Simulation summary

| formula | space group | system | functional | remark | result | observed |
|---|---|---|---|---|---|---|
| In3AlP2Sb2 | Amm2 | - | r2SCAN | - | calculated band-gap energy 0.39 eV | - |
| Al7InP8 | P-3m1 | - | r2SCAN | - | electronic density of states near the Fermi level (within about 0.4 eV) 0.179 states/eV per atom | - |
| CdCu2GeTe4 | I-42m, no. 121 | -1.2% biaxial strain in the (001) plane | r2SCAN | - | a 6.109 Å; c-axis lattice parameter 12.17 Å; ρ 6.014 g/cc; mean distance to the closest neighbouring atom 2.605 Å; minimum first-shell coordination distance d_min of Cu 2.563 Å; longest Cu bond length in the first coordination shell 2.563 Å | unstrained CdCu2GeTe4 (tetragonal, I-42m): a = 6.14 Å (XRD), density = 6.05 g/cm³ |
| C4H4Cl2 | P-1, no. 2 | at 4.5 GPa | r2SCAN+D3(BJ) | doubtful | m_h* (harmonic average over directions) 1.777 mₑ | - |
| NaGaHfTe4 (sodium gallium hafnium telluride) | Cm, no. 8 | - | HISS | - | calculated band-gap energy 0.42 eV | - |
| SrSn3Ti4O12 (strontium tin titanium oxide) | Amm2, no. 38 | -1% uniaxial strain along [010] | SG4 | doubtful | conduction-band effective mass 1.25 mₑ | - |
| Pb2SnHgS4 (lead tin mercury sulfide) | P2/m, no. 10 | - | MS2 | doubtful: it includes the strain energy of another functional's geometry | formation energy from the elements -0.35 eV atom⁻¹ | - |
| Sr2LiAuO4 (strontium lithium gold oxide) | P4/mmm, no. 123 | - | HSE06 | doubtful: two programs disagree under PBEsol | Li-site bond length averaged over the 2 nearest neighbours 2.033 Å | - |
| Ni3Ru3GeSi5 | P4mm, no. 99 | - | PET-OMat-S (machine-learned potential) | - | wavenumber of the lowest-lying optical phonon at the Brillouin zone centre (negative if imaginary) 57.08 cm⁻¹ | - |
| W4TaZrTi2Si4 | Amm2, no. 38 | - | r2SCAN | - | Debye characteristic temperature from elastic data 443.6 K | - |
| Sb4AlN3As2 | Cm | - | PBEsol | - | formation energy from the elements 0.13 eV atom⁻¹ | - |
| Ag2CdSiS2Se2 | C2 | +1.6% biaxial strain in the (001) plane | PBEsol+D3(BJ) | - | m_h* (harmonic average over directions) 1.005 mₑ | - |